Simulation summary

CoMoTi<sub>2</sub> [Fm-3m, #225], Sc substituting for Ti (ScTi), 1 of 16 replaced; PBEsol; density of states within about 0.4 eV of the Fermi level: 0.954 states/eV per atom
NiScMg [P4/mmm, #123]; r2SCAN; density of states within about 0.4 eV of the Fermi level: 0.606 states/eV per atom
Ti2Nb2NiCu3 [Pmm2]; r2SCAN; density of states within about 0.4 eV of the Fermi level: 0.574 states/eV per atom
Zr<sub>5</sub>Ge<sub>3</sub> [P6<sub>3</sub>/mcm, #193], Ta substituting for Zr (TaZr) (15-fold site), 5% Ta doping; rev-vdW-DF2; density of states within about 0.4 eV of the Fermi level: 0.578 states/eV per atom
Al<sub>3</sub>Cu<sub>2</sub> [P-3m1, #164], Re substituting for Al (ReAl) (6-fold site), 1 of 18 replaced; HSE06; density of states within about 0.4 eV of the Fermi level: 0.244 states/eV per atom
CuAu<sub>3</sub>Mg<sub>4</sub> [R-3m, #166], Pt substituting for Au (PtAu) (14-fold site), 1 of 12 replaced; r2SCAN+SOC; density of states within about 0.4 eV of the Fermi level: 0.269 states/eV per atom
Ca2Pt4Ga3Al [P-4m2], neutral Ca interstitial, 30-atom cell; r2SCAN; density of states within about 0.4 eV of the Fermi level: 0.381 states/eV per atom
Al<sub>2</sub>Nb<sub>5</sub>TiC<sub>4</sub> [P-3m1, #164]; PBEsol; density of states within about 0.4 eV of the Fermi level: 0.290 states/eV per atom
Ti2Ir3Rh3 [P-6m2], Ta substituting for Ti (site 2 of 2), 1 in 6; HSE06; density of states within about 0.4 eV of the Fermi level: 0.555 states/eV per atom
Ga<sub>4</sub>InCu<sub>3</sub>Y<sub>2</sub> [P-4m2, #115], neutral In-on-Y antisite (InY), 30-atom supercell; r2SCAN+SOC; density of states within about 0.4 eV of the Fermi level: 0.343 states/eV per atom
Co2AlSi2 [P-3m1], Ge substituting for Co, 1 in 12; HSEsol; density of states within about 0.4 eV of the Fermi level: 0.146 states/eV per atom
Hf<sub>3</sub>SrAs<sub>4</sub> [P6<sub>3</sub>/mmc, #194], neutral As vacancy (VAs) (next to 6 Hf), 48-atom supercell; HSE06; density of states within about 0.4 eV of the Fermi level: 0.276 states/eV per atom
ordered VW<sub>0.5</sub>Mo<sub>0.5</sub>Si<sub>4</sub> [P2/m, #10]; r2SCAN+SOC; density of states within about 0.4 eV of the Fermi level: 0.309 states/eV per atom
ordered W<sub>2.5</sub>Mo<sub>0.5</sub>Al [P-4m2, #115]; LDA; density of states within about 0.4 eV of the Fermi level: 0.416 states/eV per atom
Y5ScSb6 [C2/m]; r2SCAN+SOC; density of states within about 0.4 eV of the Fermi level: 0.126 states/eV per atom
RhNb [P2/m, #10], Co substituting for Rh (CoRh) (site 2 of 2), 1 of 12 replaced; PBEsol; density of states within about 0.4 eV of the Fermi level: 0.961 states/eV per atom
Al<sub>9</sub>Cu<sub>2</sub>Ir [P4/mmm, #123], neutral Al vacancy (VAl) (site 1 of 4), 48-atom supercell; PBEsol; density of states within about 0.4 eV of the Fermi level: 0.338 states/eV per atom
BiCuSr [P-6m2, #187], Te substituting for Bi (TeBi), 1 of 8 replaced; PBEsol+SOC; density of states within about 0.4 eV of the Fermi level: 0.311 states/eV per atom
Pd<sub>5</sub>CrP [P4/mmm, #123], neutral Pd vacancy (VPd) (12-fold site), 28-atom supercell; HSE06; density of states within about 0.4 eV of the Fermi level: 0.318 states/eV per atom; spin polarisation near the Fermi level: 38.97 %; net spin moment of the cell: 15.14 μB; largest spin moment on one atom: 3.711 μB
Ge<sub>15</sub>C [P1, #1], neutral Ge vacancy (VGe) (site 2 of 15), 32-atom supercell; GFN1-xTB (tight binding); density of states within about 0.4 eV of the Fermi level: 0.314 states/eV per atom
Sn<sub>3</sub>Cu<sub>2</sub>Au [P6<sub>3</sub>/mmc, #194]; rSCAN; density of states within about 0.4 eV of the Fermi level: 0.301 states/eV per atom
Au<sub>2</sub>V<sub>4</sub>CN [P-3m1, #164]; HSE06; density of states within about 0.4 eV of the Fermi level: 0.464 states/eV per atom
MnSe [R-3m], neutral Se vacancy (site 1 of 2), 24-atom cell; WC (remark: not the ground state); density of states within about 0.4 eV of the Fermi level: 0.778 states/eV per atom; spin polarisation near the Fermi level: -5.39 %; net spin moment of the cell: 46.15 μB; largest spin moment on one atom: 4.104 μB
Sn<sub>4</sub>AuNi<sub>2</sub> [R-3m, #166], Ag substituting for Ni (AgNi), 1 of 8 replaced; PBEsol; density of states within about 0.4 eV of the Fermi level: 0.389 states/eV per atom